DFT results

Formula	System	Theory	Remark	Quadrupole coupling C_Q of ²H [MHz]	Field-gradient asymmetry η
low-density amorphous structure of InGaZnO4 at 4.75 grams per cubic centimetre	H atom (neighbours In at 1.78 Å (which has 4 O), Zn at 1.81 Å (3 O); nearest O at 2.40 and 2.72 Å) at an O vacancy holding one H (charge +1; as H on metal; the missing O was bonded to 1 In, 1 Ga and 1 Zn; nearest metals Zn at 1.8 Å, Ga at 2.2 Å, In at 2.2 Å, Ga at 3.2 Å and Zn at 3.7 Å)	HSE06 on r²SCAN geometries	such values missed their lab check, which had only other elements; a learned potential made the glass	0.048	0.70